Compound	Space group	System	Functional	Remark	Formation enthalpy [eV]
SrLaAs2O8	I-4	neutral O vacancy (site 2 of 2), 24-atom cell, from the pure elements	r2SCAN+D4	-	-1.42
MgC5P2H16O9Cl2	P-1, no. 2	neutral C vacancy (site 3 of 5), 70-atom cell, from the pure elements	r2SCAN+rVV10	-	0.84
Ti-Ta-Nb-Ru compound Ti3Ta2NbRu6	I4mm, no. 107	neutral Ru vacancy (site 1 of 3), 24-atom cell, from the pure elements	HSE06	doubtful: it includes the strain energy of another functional's geometry	2.01
LuPdAs	P31m	neutral Pd interstitial, 27-atom cell, from the pure elements	PBEsol	-	2.73
Rh-Pt-Zn compound RhPt2Zn4	I4/mmm, no. 139	neutral Pt self-interstitial, 28-atom cell, from the pure elements	r2SCAN-L	doubtful: it includes the strain energy of another functional's geometry	-0.62
indium aluminum antimonide (In5AlSb6)	P-4m2, no. 115	neutral Sb on the In site (site 2 of 3), 24-atom cell, from the pure elements	LDA	doubtful: it includes the strain energy of another functional's geometry	1.47
tantalum titanium tin sulfide (TaTi2SnS8)	C2/m, no. 12	neutral S vacancy (site 2 of 4), 24-atom cell, from the pure elements	HSE06+D3(BJ)	doubtful: it includes the strain energy of another functional's geometry	3.29
indium bismuth selenide (In2Bi2Se5)	P-3m1, no. 164	neutral In on the Se site (next to 3 Bi and 3 In), 36-atom cell, from the pure elements	HSE06+D3(BJ)	doubtful: it includes the strain energy of another functional's geometry	1.67
As1 Ge1 La4 S2	P2/m, no. 10	neutral La vacancy (next to 1 As, 2 Ge and 3 S), 32-atom cell, from the pure elements	SevenNet-0 (machine-learned potential)	-	3.59
Cs2 Pt1 S1 Se1	Imm2, no. 44	neutral S on the Se site, 35-atom cell, from the pure elements	HSE06	doubtful: it includes the strain energy of another functional's geometry	0.00
Ag2 Fe1 K1 O8 V2	P-3, no. 147	neutral vanadium on the Ag site, 42-atom cell, from the pure elements	BEEF-vdW	not the ground state; doubtful: it includes the strain energy of another functional's geometry	-2.89
Mg2Cd2S3Se	Cmmm	neutral Cd vacancy, 32-atom cell, from the pure elements	optB88-vdW	doubtful: it includes the strain energy of another functional's geometry	2.41
ytterbium cadmium antimonide (YbCd2Sb2)	P-3m1, no. 164	neutral Yb vacancy, 30-atom cell, from the pure elements	MS-B86bl	doubtful: it includes the strain energy of another functional's geometry	3.05
potassium lithium hafnium selenide (K2Li2HfSe4)	C2/m, no. 12	neutral Se vacancy (3-fold site), 27-atom cell, from the pure elements	optB86b-vdW	doubtful: it includes the strain energy of another functional's geometry	3.92
Zr-Cu-Sn compound ZrCuSn	P6_3mc, no. 186	neutral Cu vacancy, 36-atom cell, from the pure elements	PBEsol	-	0.56
lead titanium oxide (PbTi2O5)	Pmmn, no. 59	neutral Pb vacancy, 32-atom cell, from the pure elements	r²SCAN	-	4.39